According to r2SCAN, tetragonal Pt2Ta5Ti (space group P-4m2) has an elastic constant C33 of 441.7 GPa, an elastic constant C44 of 89.49 GPa, a Poisson's ratio (Hill average) of 0.287, a longitudinal speed of sound in a polycrystal of 4.838 km/s, a transverse speed of sound in a polycrystal of 2.645 km/s and an elastic Debye temperature of 341.9 K.